Calculated properties

| Compound | Case | Method | Distance between the H and I atoms of the bond being made [Å] | MBO(H···I) for the bond being formed |
|---|---|---|---|---|
| gas-phase protonolysis TS for HfI4 + PH3 → Hf(PH2)I3 + HI | on the singlet potential energy surface | ωB97X-D3(BJ) | 1.71 | 0.72 |